Simulation summary

| formula | system | theory | remark | result |
|---|---|---|---|---|
| wz-GaN:Mg,Sn with 8.33% Mg and 8.33% Sn as percentages of all cation sites | stress-free, one quasi-random Ga40Mg4Sn4N48 cell | HSE06 on r2SCAN+rVV10 geometries | this method missed its lab check | calculated band gap (counting any defect levels) 2.52 eV |
| zinc blende GaN with Zn on 6.25% of the cation sites and W on 2.08% of the cation sites | stress-free, one quasi-random Ga44Zn3WN48 cell | GGA-PBEsol | the same calculation in HSE06 missed its lab check | calculated band gap (counting any defect levels) 1.47 eV |
| (Mg, La) co-substituted perovskite SrZrO3 (1 Mg on Zr sites and 2 La on Sr sites per 8 formula units) | lowest arrangement found, stress-free, space group P1 | DD-PBE0 on r2SCAN+rVV10 geometries | not checked against measurements | calculated band gap 5.71 eV |
| Al0.75Sc0.25N in the NaCl (B1) structure containing 8.33% magnesium and 8.33% titanium on the metal sites | stress-free, one quasi-random Al28Sc12Ti4Mg4N48 cell | HSE06 on r2SCAN+rVV10 geometries | this method missed its lab check | calculated band gap (counting any defect levels) 1.88 eV |
| ZrO2, tetragonal, S.G. P42/nmc, cation sites 3.12% Ba and 3.12% Mo | stress-free, one quasi-random Zr30BaMoO64 cell | HSE | not checked against measurements | calculated band gap (counting any defect levels) 3.88 eV |
| Sr-substituted Pbca Hf0.75Zr0.25O2 (antipolar orthorhombic), Sr/(all cations) = 3.12%, compensating O vacancy site fraction = 1.56% | stress-free, one quasi-random Hf23Zr8SrO63 cell | HSE06 on r2SCAN+rVV10 geometries | not checked against measurements | calculated band gap (counting any defect levels) 5.70 eV |
| Ruddlesden-Popper-type Sr5Ti4O13 with calcium substituting for 1 of the strontium atoms in 2 formula units | stress-free, space group P1 | HSE06 on r2SCAN+rVV10 geometries | not checked against measurements | calculated band gap 3.37 eV |
| Ga-doped polar orthorhombic ZrO2 (Pca2₁) with Ga on 6.25% of cation sites and charge-compensating vacancies on 1.56% of O sites | (111) film at +2% biaxial strain, one quasi-random Zr30Ga2O63 cell, uniform polarization reversal with oxygen crossing the cation planes, through Pbcm | HSE06 on r2SCAN+rVV10 geometries | - | calculated band gap (at the transition state) 4.97 eV |